When ZrRuZn2 [P4/mmm] is calculated with DFT-PBEsol, the heat of formation is -0.24 eV atom⁻¹. When Hf2RhAu3 [P4mm] is calculated with DFT (LDA) (remark: doubtful: it includes the strain energy of another functional's geometry), the heat of formation is -0.71 eV atom⁻¹. We ran MS1 on W4C3 [I4/mmm] (remark: doubtful: it includes the strain energy of another functional's geometry) and found that its heat of formation is 0.28 eV atom⁻¹. We ran DFT-PBEsol on ScAl5N6 [P3m1] and found that its heat of formation is -1.47 eV atom⁻¹. When Cd4SnSe5 [Imm2] is calculated with DFT-HSE06, the heat of formation is -0.62 eV atom⁻¹. We ran DFT-HSE06 on Hf3NbC4 [Cmmm] and found that its heat of formation is -0.99 eV atom⁻¹. When VTi2Se4Te2 [C2/m] is calculated with TPSS (remark: doubtful: it includes the strain energy of another functional's geometry), the heat of formation is -0.86 eV atom⁻¹. When Sr2Mg4Pt2SnPb [Amm2] is calculated with DFT-PBEsol, the heat of formation is -0.55 eV atom⁻¹.